First-principles data

Calculations on CuPb₂As₃ [Cc, No. 9] (+1.5% biaxial strain parallel to (010)) with HSE06 yield a volume of 27.9 Å³ per atom.
With SevenNet-l3i5 (machine-learned potential), we obtain for TiSiO₄ [I4̄, No. 82] an elastic constant C44 of 32.28 GPa, a Poisson's ratio (Hill average) of 0.392, a longitudinal speed of sound in a polycrystal of 8.590 km/s, a transverse speed of sound in a polycrystal of 3.625 km/s and an elastic Debye temperature of 442.4 K.
With HSE06, we obtain for TaWNb [Amm2, No. 38] a volume of 17.1 Å³ per atom.
With BEEF-vdW, we obtain for In₄GaPAs₄ [Imm2, No. 44] (-0.8% uniaxial deformation along [010]) an energy relative to the unstrained cell of 0.429 meV/atom and a uniaxial stress, positive in tension of -0.583 GPa.